DFT results

P at the coincidence interface of Cu(111) with N-terminated TiN(111), one solute atom per 0.66 nm², matched at 4:3 surface cells, rotated by 30°, TiN strained by -2.4% and -2.4%; DFT-r2SCAN (remark: not checked against measurements; an idealized interface, with no sites tried inside the TiN); surface segregation energy E$_{seg}$^surf relative to substitution in bulk Cu, solute on the TiN fracture surface (negative if bound) -1.97 eV
Au at the fcc Cu Σ5 (210)[001] symmetric tilt GB, one solute atom per 0.86 nm²; DFT-r2SCAN (remark: not checked against measurements); free surface segregation energy E$_{seg}$ (bulk Cu substitutional reference, as-cleaved solute site, exothermic negative) -0.64 eV